{"formula": "InAl3P4", "sg": "P-43m", "case": "Rh on In's site, an ordered alloy", "xc": "HSE06", "r_min(Rh–P), charge state q = +2 [angstrom]": 2.28, "displacement of Rh from the lattice site in charge state +2 [angstrom]": 0.02, "r_min(Rh–P), charge state q = +1 [angstrom]": 2.30, "displacement of Rh from the lattice site in charge state +1 [angstrom]": 0.08, "r_min(Rh–P), charge state q = 0 [angstrom]": 2.33, "displacement of Rh from the lattice site in charge state 0 [angstrom]": 0.01}